DFT results

When CuFe2Zr2 in C2/c, no. 15 is calculated with r2SCAN, the mean distance d_avg of the 10 nearest atoms from the Fe site is 2.647 Å.